First-principles data

| crystal | space group | case | method | remark | result |
|---|---|---|---|---|---|
| a-InGaZnO4 obtained at a quenching rate of 270 K ps⁻¹ | - | O atom (bonded to 3 In and 1 Zn at 1.95 to 2.24 Å), pristine, quenched model 3 | r2SCAN meta-GGA | such values missed their lab check; a learned potential made the glass | electric quadrupole coupling constant C_Q of the O-17 nucleus 1.74 MHz; quadrupole asymmetry parameter η 0.55 |
| a-In–Ga–Zn–O with cation ratio In:Ga:Zn = 1:1:4 | - | In atom (bonded to 5 O; 2.57 Å from the defect) at interstitial H (charge +1; as a hydroxyl; nearest metals Zn at 2.5 Å, In at 2.6 Å, Ga at 2.7 Å, In at 2.8 Å and Zn at 2.9 Å) | r2SCAN meta-GGA | not checked against measurements; a learned potential made the glass; without the cell's charged background, about 0.2 eV higher per unit of positive charge; with the core hole its sign may differ | initial-state In 1s core-level binding energy shift relative to the In average in the defect-free film -0.03 eV; initial-state In 1s core-level binding energy shift relative to the same atom in the defect-free structure -0.11 eV |
| orthorhombic strontium tin oxide | Pnma, orthorhombic | - | r²SCAN+rVV10 with PBEsol's Born charges and ε∞ | - | static relative permittivity (at 0 K) 16.0 |
| non-crystalline In-Ga oxide of metal composition In:Ga = 1:1 | - | Ga atom (bonded to 4 O; 3.58 Å from the defect) at interstitial H (charge +1; as a hydroxyl; nearest metals Ga at 2.4 Å, In at 2.6 Å, Ga at 2.9 Å, In at 3.0 Å and In at 3.2 Å) | LAK on r²SCAN geometries | such values missed their lab check; a learned potential made the glass | nuclear quadrupole coupling constant C_Q of ⁷¹Ga -9.0 MHz |
| reaction Ti(N(CH3)2)4* → Ti(CH3NCH2)(N(CH3)2)3* + H* on Al-terminated Al3Ti(110) | - | - | RPBE//rev-vdW-DF2 | this method puts whole depositions too far uphill | reaction energy E_rxn, non-interacting separate adsorbates 0.16 eV |
| carbon | Fd-3m, cubic | Sn substituting for C at an intrinsic stacking fault (ISF) on (111), q = 0 | r²SCAN (VASP) | - | ΔV_rel at a site remote from the fault plane 17.1 Å^3 |
| the gas-phase dissociative ionization e⁻ + BH(CO) → B(CO) + H⁺ + 2 e⁻ | - | - | ωB97M-V//ωB97X-D3(BJ) | not checked against measurements | Eth (thermochemical, 0 K) 17.98 eV |
| Si-terminated bare CoSi2(111) surface (outermost trilayer Si-Co-Si) | - | surface Si atom (bonded to 3 Co and 3 Si, and to O of the adsorbate; 0.1 Å below the adsorbate-free surface's top heavy atom) beside intact adsorbed acetic acid, 0.91 nm⁻² coverage | r²SCAN+rVV10 | at best metastable, as a reacted form is lower | smallest bond length d(Si–Co) 2.26 Å; max. Si-Co bond distance 2.28 Å; minimum Si–Si bond length 2.56 Å; maximum Si–Si bond length 2.59 Å; length of the Si-O bond to the adsorbed species 1.81 Å |
| amorphous In-Ga-Zn oxide (In:Ga:Zn = 1:3:2) | - | In atom (with a share of the trapped electrons; neighbours O at 2.12, 2.15, 2.20 and 2.25 Å; nearest metal Ga at 2.64 Å; 2.21 Å from the defect) at an O vacancy (charge 0; the missing O was bonded to 3 In and 1 Ga; nearest metals Ga at 1.7 Å, In at 2.2 Å, In at 2.5 Å, In at 2.6 Å and Zn at 3.1 Å) | r2SCAN meta-GGA | such values missed their lab check, which had only other elements; a learned potential made the glass | QCC C_Q for In-115 232 MHz; quadrupole asymmetry parameter η 0.10 |
| gas-phase ligand exchange Ti(N(CH3)2)2Cl2 + AlH3 → TiH(N(CH3)2)Cl2 + AlH2(N(CH3)2) | - | - | ωB97X-D3(BJ) | - | reaction entropy ΔSr (298 K, 1 bar) 22.6 J/(mol K); zero-point vibrational energy contribution to the heat of reaction 5.1 kJ mol⁻¹ |
| clean m-HfO2(-111) | - | one impact of a neutral 25 eV Ar atom, incident along the normal, aimed at a point 0.1 Å from the highest atom, which is O, on a line that passes 0.10 Å from O at the top and 1.82 Å from Hf 0.9 Å below the top, slab at 0 K | r2SCAN meta-GGA | not checked against measurements; one trajectory, not a mean | E(relaxed slab) + E(departed species at rest) − E(initial slab) − E(free projectile) 1.97 eV |
| reaction Ti(CH3CH(CH3)O)(NH2)* → Ti(CH3CH(CH3)OH)(NH)* on N/Ti-terminated TiN(100) | - | - | harmonic transition-state theory on r²SCAN+rVV10//rev-vdW-DF2 | the same calculation in rev-vdW-DF2 missed its lab check on barriers | log10 of the forward rate constant in s⁻¹ at 200 °C -13.0; log10 of the forward rate constant in s⁻¹ at 300 °C -8.4; log10 of the forward rate constant in s⁻¹ at 400 °C -5.2; base-10 logarithm of the reverse reaction rate constant in s⁻¹ at 300 °C 8.4 |